DFT results

At the r2SCAN, on the structure from r2SCAN level, trigonal K2HfB2O6 in No. 147 shows a r2SCAN electronic dielectric constant ε_∞ of 2.80.
According to r2SCAN, on the structure from r2SCAN, rhombohedral CaB2O2S2 in No. 148 has a r2SCAN electronic dielectric constant ε_∞ of 3.33.
At the r2SCAN, on the structure from HSE06 level, triclinic tetraphosphorus heptoxide in No. 1 shows a r2SCAN electronic dielectric constant ε_∞ of 2.54.